Simulation summary

orthorhombic AlAs4Ga5P2 (Pmm2, no. 25), neutral arsenic-on-gallium antisite (As(Ga)) (site 4 of 5), 24-atom cell, from the pure elements by HSE06 hybrid DFT (remark: doubtful: it includes the strain energy of another functional's geometry) -> defect formation energy 2.70 eV
monoclinic ZnC4H4O4 (C2, no. 5), neutral missing oxygen atom (v(O)) (site 2 of 2), 52-atom cell, from the pure elements by r2SCAN meta-GGA (remark: doubtful: the cell isn't fully relaxed) -> defect formation energy 4.36 eV